DFT results

* Ti (space group P6_3/mmc), Ti vacancy diffusion, self-diffusion: optB86b-vdW on r2SCAN geometries (remark: not checked against measurements) 3D migration barrier 0.55 eV
* InGaZnO4 (R3m) with Sc on 25% of the Zn sites (3.1×10²¹ cm⁻³), crystal with Ga and Zn in separate layers, periodic array of neutral dopants, at the undoped r2SCAN lattice, no spin-orbit coupling: TASK on r2SCAN geometries (remark: the same calculation in HSE06 missed its lab check) optical band gap widening of the undoped host with the same number of electrons in the rigid-band model 1.906 eV, electron optical mass (pristine host, rigid-band model, same carrier concentration) 0.655 m_e, unscreened plasma energy of the undoped host in the rigid-band approximation at the same electron concentration 2.54 eV
* amorphous InGaZnO4 with a low mass density of 5.24 g cm⁻³, 8 O atoms (those within 4 Å of the defect) at an O vacancy (charge 0; the missing O was bonded to 2 Ga and 1 Zn; nearest metals Ga at 1.6 Å, Ga at 1.7 Å, Zn at 2.6 Å, Ga at 3.3 Å and Zn at 3.5 Å): DFT-r2SCAN (remark: not checked against measurements; a learned potential made the glass) mean initial-state chemical shift in O 1s binding energy with respect to the same sites in the defect-free host 0.04 eV
* isolated Mg⁰–Cu⁰ atom pair, most stable electronic state found, E = 0 for the dissociated atoms: scalar-relativistic r2SCAN (remark: not checked against measurements) E_int at R = 1 Å 53.22 eV, E_int at R = 1.1 Å 33.11 eV, E_int at R = 1.2 Å 20.99 eV, E_int at R = 1.3 Å 13.50 eV, E_int at R = 1.4 Å 8.691 eV, E_int at R = 1.5 Å 5.481 eV
* wz-CoO(0001) with 5.7 bridging OH nm⁻², as a model of the native oxide on cobalt, reaction [C2H3O2]* + Ru(EtCp)2 → EtCp* + [C2H3O2]Ru(EtCp)* (Ru(EtCp)2 = bis(ethylcyclopentadienyl)ruthenium) at a full inhibitor layer of acetic acid (bound by AcOH + OH* → C2H3O2* + H2O; 5.7 per nm²), in-plane cell area 1.40 nm², pressure of the gas 10 Pa: transition-state theory on optB88-vdW//r2SCAN+rVV10 (remark: not checked against measurements; from a constrained structure, not a true saddle; this method nearly closes the oxide's gap; with estimated vibrations) log10 of the rate constant from the adsorbed state in s⁻¹ at 250 °C -27.6
* β-ZrF4(100), ligand transfer F* + SiCl(CH3)3 → Cl* + SiF(CH3)3, which hands Cl to a top Zr atom (originally bonded to 6 F), 1.54 nm² cell: transition-state theory on HSE06-D3(BJ)//r2SCAN+rVV10 (remark: r2SCAN+rVV10 missed its lab check on barriers; a lower path may exist) log10(k/s⁻¹) from the adsorbed state at 150 °C 0.5, log10(k/s⁻¹) from the adsorbed state at 250 °C 2.8, log10(k/s⁻¹) from the adsorbed state at 350 °C 4.4
* amorphous In-Ga-Zn-O (In:Ga:Zn = 4:2:3), O atom (neighbours Ga at 1.87 Å (which has 5 O), Zn at 1.97 Å (4 O), In at 2.11 Å (6 O); 3.07 Å from the defect) at an O vacancy (charge 0; the missing O was bonded to 1 In, 1 Ga and 1 Zn; nearest metals In at 1.4 Å, Zn at 1.9 Å, Zn at 2.7 Å, Ga at 3.1 Å and In at 3.4 Å): LAK on r2SCAN geometries (remark: such values missed their lab check; a learned potential made the glass) ¹⁷O quadrupole coupling C_Q (eQV_zz/h) 3.30 MHz, EFG asymmetry parameter η 0.48
* gaseous Mo(N(CH3)2)3(OSiH3): PBE0-D3(BJ)//ωB97X-D3(BJ) E(triplet) − E(singlet) 18.3 kJ/mol